Simulation summary

crystal  symmetry  theory  O-projected mean phonon frequency ⟨ω⟩ from HSE06 [cm^-1]
CrO2  Pnma  HSE06, harmonic  494
Cr6O11  P-1  HSE06, harmonic  490